Computed values

| Crystal | Symmetry | Method | Result |
|---|---|---|---|
| monoclinic STe2Zn3 | No. 9 | r²SCAN+D4 | relative permittivity εr (electronic contribution, averaged over directions) 7.180; n∞ (orientational average) 2.679 |
| trigonal Ce2O2Te | No. 164 | PBEsol | lattice parameter along the a axis 3.986 angstrom; lattice parameter c 7.352 angstrom; ρ 7.219 g/cm3; ⟨dNN⟩ 2.494 angstrom |